DFT results

* adsorbed ScBr on Al3Sc(111) (mixed Al/Sc termination, Al precoverage 13.8 nm⁻²), in-plane cell area 1.16 nm²: r2SCAN+rVV10//rev-vdW-DF2 (remark: the same calculation in rev-vdW-DF2 missed its lab check on clean surfaces) formation energy (against Sc(s), HBr(g) and H2(g)) -2.05 eV, change in adsorption energy from the clean surface (positive if weaker) 0.51 eV
* dissociative electron ionisation of isolated MoH4 to MoH3⁺ + H + 2e⁻ (cation rearranged): r2SCAN-D4//ωB97X-D3(BJ) (remark: not checked against measurements) thermochemical threshold energy at 0 K 10.22 eV
* Gd,Ce-codoped polar orthorhombic (Pca2_1) HfO2 with Gd on 6.25% and Ce on 3.12% of the cation sites and compensating vacancies on 1.56% of the O sites, zero stress, one Hf29Gd2CeO63 SQS supercell, best unconstrained minimum-energy path found for switching 32 f.u.: HSE06 on r2SCAN+rVV10 geometries (remark: 4f levels left out) calculated band gap (at the transition state) 3.95 eV
* (1 0 11)[010] symmetric tilt boundary of C11b-WSi2: PBEsol (remark: not checked against measurements) grain boundary energy 2.301 J/m²
* dried amorphous SiO2, with strained, exposed Si and 1.4 free OH per nm², C atom (in C5HF6O2; bonded to 3 F and C; C-F 1.33 to 1.35 Å, C-C 1.55 Å) of reacted hexafluoroacetylacetone (enol) (split into C5HF6O2 (on Si) and H (on O)), coverage 0.69 per nm²: r2SCAN ΔSCF on r2SCAN+rVV10 geometries (remark: its lab check passed, but had no case like this; one small patch, and a learned potential made the glass; the surface is metastable, as it has a lower form; other products may be lower) core-level C 1s binding energy (from the vacuum level of the adsorbate-free surface, calibrated to one measured line) 298.00 eV
* an isolated pair of neutral Al and W atoms, lowest electronic state found, relative to the separate atoms: scalar-relativistic r2SCAN (remark: not checked against measurements) interaction energy (0.25 Å apart) 9069.5 eV, interaction energy (0.3 Å apart) 5757.3 eV, interaction energy (0.35 Å apart) 3845.7 eV, interaction energy (0.4 Å apart) 2675.6 eV, interaction energy (0.45 Å apart) 1910.6 eV, interaction energy (0.5 Å apart) 1383.6 eV
* magnesium oxide (MgO), Au dopant on a Mg site (AuMg), most stable configuration of each charge state: HSE06 (remark: the spin is unsure; not checked against measurements) relaxation volume (charge +1, Fermi level at the valence band top) 7.4 Å³, relaxation volume (charge +1, Fermi level at the conduction band bottom) 17.8 Å³
* surface-hydroxylated m-HfO2(-111) (2.3 OH_t and 2.3 OH_br per nm²), Cl atom (bonded to Mo, and to Hf of the surface) of intact adsorbed MoO2Cl2, adsorbate coverage of 0.76 per nm²: HSE06 ΔSCF on r2SCAN+rVV10 geometries (remark: not checked against measurements) core-level Cl 2p3/2 binding-energy shift (relative to Cl bonded to Mo in gaseous MoO2Cl2) -2.81 eV
* Si0.5Ge0.5(100)-(2×1):H with one H per dimer atom, surface Si atom (bonded to 3 Ge, and to O of the adsorbate; level with the adsorbate-free surface's top heavy atom) beside reacted acetone (turned into C3H7O (with H from the slab, on Si)), adsorbate coverage of 0.82 per nm²: r2SCAN ΔSCF on r2SCAN+rVV10 geometries (remark: one random arrangement of the alloy; other products may be lower) core-level Si 2p3/2 binding energy (from the vacuum level of the adsorbate-free surface, calibrated to one measured line) 104.73 eV, core-level Si 2p3/2 binding-energy shift (relative to the substrate's own line) 0.78 eV, initial-state part of the Si 2p3/2 shift (relative to the substrate's own line) 0.46 eV, final-state (screening) part of the Si 2p3/2 shift (relative to the substrate's own line) 0.32 eV
* gaseous MgCl(SMe), name: chloro(methanethiolato)magnesium: ωB97X-D3(BJ) Hirshfeld charge on the Mg atom 0.66 e, Hirshfeld charge on the Cl atom -0.37 e, Hirshfeld charge on the methanethiolato ligand -0.29 e
* *SiClI → *SiI + *Cl on NiSi2(111) (Si-terminated): r2SCAN+rVV10//rev-vdW-DF2 (remark: not checked against measurements) reaction energy (each species adsorbed separately) -0.43 eV
* gas-phase reaction IrH(PF3)4 → Ir(PF3)4 + H: PBE0-D3(BJ) Ir-H distance to the leaving ligand in the reactant 1.625 Å, total Wiberg-Mayer bond order to the leaving ligand 0.52, relaxed force constant of the bond that breaks 266 N/m, Bader charge on the leaving ligand in the reactant -0.13 e, electronic dissociation energy to unrelaxed fragments 364 kJ/mol